First-principles data

crystal	space group	system	functional	remark	result
C54-titanium disilicide	-	antimony dopant on a titanium site	PBEsol	not checked against measurements	ΔE^f (hydrostatic, ΔV/V0 = -1.5%) 166 meV; ΔE^f (hydrostatic, ΔV/V0 = +1.5%) -170 meV; change in defect formation energy at -2% biaxial strain in the (001) plane 151 meV; change in defect formation energy at +2% biaxial strain in the (001) plane -263 meV; formation energy change ΔE_form (uniaxial stress ∥ [100], -1% strain) 7 meV; formation energy change ΔE_form (uniaxial stress ∥ [100], +1% strain) -24 meV
PH₂ adspecies on the Al termination of RuAl(100)	-	-	rev-vdW-DF2	-	net adsorbate charge (Bader partitioning of the electron density) -0.87 e; ΔWF on adsorption, 1.07 nm² per adsorbate 0.17 eV; largest harmonic frequency of the adsorbed species 2270 cm-1
the gas-phase dissociation MoSCl4 → MoCl4 + S	-	-	PBE0-D3(BJ)//ωB97X-D3(BJ)	not checked against measurements	dissociation energy at 0 K 2.70 eV
the reactant complex of the gas-phase protolysis BCl3 + NH3 → BCl2NH2 + HCl	-	singlet	ωB97X-D3(BJ)	-	entropy with respect to the infinitely separated reactants (298 K, 1 bar) -152.0 J/(mol K); total Hirshfeld charge of the reactant 1 fragment -0.43 e
diamond-cubic germanium	Fd-3m	substitutional zirconium atom, best-case growth conditions for incorporation, μ_Zr = -1.89 eV and μ_Ge = 0 eV with the elemental standard states as zero	r²SCAN with HSE06 band edges	an unsure finite-size correction; not checked against measurements	formation energy at the VBM for charge state 0 3.33 eV; formation energy at the VBM for charge state -2 5.21 eV; formation energy at the VBM for charge state -3 6.41 eV; formation energy ΔEf with the Fermi level at the center of the bandgap 3.33 eV
beta-silicon nitride	P6₃/m	interstitial hydrogen atom, spin state with total moment 1 μB for defect charge 0 and 0 μB for defect charge -1, metastable form of the defect at charge 0	HISS	one charge is never the lowest (negative U); such values missed their lab check	Franck–Condon energy EFC in final charge state 0, from the ground-state geometry of initial charge state -1 1.67 eV; Huang–Rhys factor in charge state 0, starting from the geometry of charge state -1 24; effective phonon energy ħΩ in charge state 0, along the 0/-1 configuration coordinate 65 meV; Franck–Condon energy EFC in final charge state -1, from the ground-state geometry of initial charge state 0 2.01 eV; Huang–Rhys factor in charge state -1, starting from the geometry of charge state 0 23; effective phonon energy ħΩ in charge state -1, along the 0/-1 configuration coordinate 84 meV
Ge₄Se₃S	P-1	interstitial chlorine atom, atomically ordered alloy	r²SCAN+rVV10	-	shortest Cl–Ge bond length, q = +1 2.14 Å; shortest Cl–Ge bond length, q = -1 2.26 Å
monoclinic HfO2	P21/c	C on O's site next to interstitial H, charge +3, on the O site with 3 Hf at 2.04 to 2.14 Å, atom: Hf with 6 O at 2.04 to 2.17 Å and 1 C at 2.35 Å, 2.2 Å from the defect	HSE06 ΔSCF on r²SCAN geometries	such values missed their lab check, which had only other elements; the frozen core may make Hf's shifts 10 to 20% too large	Hf 4f binding energy shift with respect to the pristine bulk 0.71 eV
gaseous dmbd	-	name: 2,3-dimethyl-1,3-butadiene	binary-encounter-Bethe (BEB) theory on Hartree-Fock orbitals with an ωB97M-V threshold	-	maximum total ionisation cross section by electron impact 14.6 Å²
the gas-phase dissociative electron attachment e⁻ + PCl2(NHMe) → PCl(NHMe)⁻ + Cl	-	-	ωB97M-V//ωB97X-D3(BJ)	not checked against measurements	thermodynamic threshold (T = 0 K) 2.33 eV
Ta in place of one Al atom 4.0 Å below the Al-terminated Al3Ta(110) surface	-	-	RPBE on rescaled rev-vdW-DF2 geometries	the same calculation in rev-vdW-DF2 missed its lab check on pure metals	substitution energy E_sub (Ta on the Al site, elemental solid reference states) 0.86 eV
Al₇GaN₈	Cm	zinc dopant on a gallium site, atomically ordered alloy	HSE06	a lower state may be missing; not checked against measurements	photoluminescence linewidth at 300 K for recombination of a conduction-band electron with the defect in charge state 0 0.53 eV
SiO₂ on unstrained Si₀.₂₅Ge₀.₇₅(001)	-	mean line of the regular Ge atoms inside the Si0.25Ge0.75 in a stack	HSE06 ΔSCF	one small model of the interface; the alloy is an ordered stand-in	Ge 2p binding energy relative to gas-phase GeH₄ (solid referenced to the Si₀.₂₅Ge₀.₇₅ valence band maximum, gas to the vacuum level) -7.66 eV
gaseous MoCl4(NH2)	-	-	ωB97M-V//PBE0-D3(BJ)	-	spin multiplicity of the ground state 2
Cu substituting for Si at the (110) twin boundary in MnP-type NiSi	-	2.94 solute atoms per nm²	r²SCAN + Landauer transport	this method missed its lab check on pure metals' clean boundaries; may not be converged	excess specific resistance relative to the clean boundary 0.36 fΩ m²; areal resistance 1.53 fΩ m²; average probability of electron reflection 48.1 %; area-normalised Landauer conductance, G/A 0.3141 ×10¹⁵ S/m²
interstitial O in amorphous InGaZnO4 of low density (4.75 g/cm³)	-	at a site where it rests at charge 0 as a peroxide ion, with O bonded to Zn at 1.96 Å, Ga at 2.13 Å, and O bonded to Zn at 2.02 Å, In at 2.16 Å, Fermi level at the conduction band minimum, against ½O2	DD-PBE0	a learned potential made the glass; not checked against measurements, and a related check on crystals missed; a single hole may be bound too weakly; one site in one model	defect formation energy E^f[X^q] for q = -1 -0.76 eV
monoclinic cobalt monogermanide	-	crystal structure from r²SCAN, cell edges b, c, a in order of increasing length	r²SCAN+SOC	-	ρλ (constant λ, from direction-averaged σ) 12.1 ×10⁻¹⁶ Ω m²
the transition state of the gas-phase reaction Si(CH3)3(OCH3) + cyclo[NHSiH2NHSiH2] → Si(CH3)3(NHSiH2NHSiH2OCH3)	-	singlet path; second reactant: a molecular model of a silazane ring of two Si; surface modeled: silicon nitride	ωB97X-D3(BJ)	-	unsigned imaginary frequency νi 60 cm-1; total Hirshfeld charge of the reactant 1 fragment 0.07 e
free-standing (110) film of 10 cation layers cut from zinc blende (F-43m) ZnO	-	Miller indices referred to a 4.5 × 4.5 × 4.5 Å cell, clean surface	r²SCAN+rVV10	the same calculation in HSE06 missed its lab check; the k-mesh can miss a band edge	mean bulk-based ionization potential (IP) of the top and bottom surfaces 6.19 eV
amorphous indium gallium oxide with an atomic In:Ga ratio of 1:1	-	Ga atom (neighbours O at 1.81, 1.85 and 1.94 Å; nearest metal Ga at 2.97 Å; 1.79 Å from the defect) with the most spin in its sphere at an O vacancy holding two H (charge +1; as H2; the missing O was bonded to 1 In and 2 Ga; nearest metals Ga at 1.8 Å, In at 2.1 Å, Ga at 3.0 Å, Ga at 3.0 Å and Ga at 3.2 Å)	r2SCAN	a learned potential made the glass; it may ionize in a larger cell; this form is never the stable one in HSE06	Ns↑ − Ns↓ in the atom's PAW sphere 0.095 electrons; np↑ − np↓ within the atomic PAW sphere 0.088 electrons; d contribution to the atomic spin moment inside the PAW sphere 0.004 electrons
gaseous FeCl2(CO)3	-	name: tricarbonyldichloroiron	B2GP-PLYP-D3(BJ)//ωB97X-D3(BJ)	not checked against measurements; spin-contaminated	anion vertical electron detachment energy (VEDE) 3.73 eV
gaseous TiI⁻	-	triplet, anion of: titanium monoiodide	ωB97X-D3(BJ)	-	zero-point energy correction 0.011 eV; harmonic vibrational wavenumber 185 cm-1
gas-phase dissociative electron attachment e⁻ + Rh(allyl)(CO) → Rh(CO)⁻ + allyl	-	-	B2GP-PLYP-D3(BJ)//ωB97X-D3(BJ)	not checked against measurements	thermodynamic threshold (T = 0 K) 1.49 eV
Pt2Si	I4/mmm	jump of one host Si atom into a neighboring Si vacancy, 3.95 Å jump with fractional vector -1, 0, 0	r²SCAN + a wind-force scattering model	this method missed its lab check; its sign is often wrong in transition metals; the jump passes through an intermediate minimum	electromigration wind-force coefficient K, Z*_wind × ρ, with j parallel to the jump vector (negative = force in the direction of electron flow) -84 μΩ-cm